{"compound": "clean TiN(100) surface", "system": "MoO2Cl2 adsorbed on a full inhibitor layer of diethyl sulfide (bound by Et2S → C2H5S* + C2H5*; 2.2 per nm²), less one molecule per cell,, 1.78 nm² supercell", "method": "rev-vdW-DF2//r²SCAN+rVV10", "remark": "not checked against measurements", "E_ads of the molecule (negative = bound) [eV]": -3.87}
{"compound": "Si(110), with one H on each top Si atom", "system": "reaction GeH4 → GeH3* + H* (opening one of the surface's Si-Si bonds), 1.25 nm² cell", "method": "rev-vdW-DF2//r²SCAN+rVV10", "remark": "not checked against measurements", "reaction energy with the products still adsorbed, referenced to the separated reactants [eV]": 0.74}
{"compound": "Co at the fcc Cu Σ9 (114)[1-10] symmetric tilt GB", "system": "1 solute atom per 1.08 nm²", "method": "r²SCAN", "remark": "this method missed its lab check", "minimum segregation energy over all sites, relative to a substitutional site in bulk Cu (negative if bound) [eV]": -0.01}
{"compound": "c-CeO2(110) (fluorite, Fm-3m, free-standing slab, 8 cation layers)", "system": "H2O adsorbed on both faces, 1 per 42 Å² on each", "method": "PBEsol on r²SCAN+rVV10 geometries", "remark": "the same calculation in r2SCAN+rVV10 missed its lab check", "surface energy (mean of both faces, relative to the crystal and free H2O at 0 K) [J/m^2]": 0.79, "adsorption energy per H2O relative to the bare film (negative if favorable) [eV]": -0.948}
{"compound": "overlayer of NH2 on Si-terminated CoSi2(111)", "system": "surface cell area 1.12 nm²", "method": "r²SCAN+rVV10//rev-vdW-DF2", "remark": "not checked against measurements; the surface itself rearranges; may be far too high, as forms that rebuild the surface were set aside", "E_form per adsorbate (mean, 17.0 nm⁻², reference states NH3(g), H2(g)) [eV]": 0.04}
{"compound": "isolated neutral V–Kr atom pair", "system": "lowest state identified, atoms colliding head-on, vs. initial relative kinetic energy", "method": "scalar-relativistic ωB97M-V", "remark": "not checked against measurements", "classical turning point at 1 eV [Å]": 2.231, "classical turning point at 3 eV [Å]": 1.953, "classical turning point at 10 eV [Å]": 1.651, "classical turning point at 30 eV [Å]": 1.364, "classical turning point at 100 eV [Å]": 1.058, "classical turning point at 300 eV [Å]": 0.807}
{"compound": "hydrogen-covered GaN(000-1)", "system": "reaction GaCH3(g) + H* → GaH(CH3)* (insertion in a surface bond) at a surface N atom, θ_H = 0.75 ML, cell area 1.05 nm²", "method": "r²SCAN+rVV10", "remark": "not checked against measurements", "precursor-state adsorption energy before reaction (negative = bound) [eV]": -1.35, "product energy referenced to the separated reactants [eV]": -1.60}
{"compound": "an α-In2Se3-type monolayer of In2Se3", "system": "at -1% biaxial strain, in a form with sixfold metals and the middle anion centred (AbCaB), on the polar form's lattice", "method": "HSE06 on r²SCAN+rVV10 geometries", "remark": "not checked against measurements", "energy relative to the polar form [meV per 5-atom cell]": 156.62}
{"compound": "gas-phase ion-pair formation e⁻ + W(OMe)3 → W(OMe)2⁺ + OCH3⁻ + e⁻", "method": "ωB97M-V//ωB97X-D3(BJ)", "remark": "not checked against measurements", "thermodynamic energy threshold E_thr at 0 K [eV]": 8.77}
{"compound": "β-ZrF4(100) with one added ZrF4 unit", "system": "reaction Zr(CH3)2* + F* + Al(CH3)3(g) → Zr(CH3)3* + AlF(CH3)2(g) at the added Zr atom (originally bonded to 6 F), 1.54 nm² cell", "method": "r²SCAN+rVV10", "remark": "not checked against measurements", "ΔE of ligand uptake [eV]": 0.73}
{"compound": "beta-Si3N4", "space_group": "P63/m", "system": "Ge on Si's site, net spin 1 μB at charge -1 and 0 μB at charge -2", "method": "r²SCAN", "remark": "one charge is never the lowest (negative U); it has rearranged away from the named sites; such energies were too low in their lab check", "vertical optical transition energy for electron ionization at q = -2 [eV]": 3.51, "vertical photoluminescence energy for hole capture at charge -2 [eV]": 1.47}
{"compound": "purple gold (AuAl2)", "space_group": "#225", "system": "F_i defect, in 1 bar HF + 1 bar H2, provided no compound precipitates", "method": "PBEsol on rescaled r²SCAN geometries", "remark": "not checked against measurements", "log10 of the equilibrium concentration of dissolved F in atoms per host atom at 100 °C": -18.4, "log10 of the equilibrium concentration of dissolved F in atoms per host atom at 400 °C": -11.7, "log10 of the equilibrium concentration of dissolved F in atoms per host atom at 800 °C": -8.5}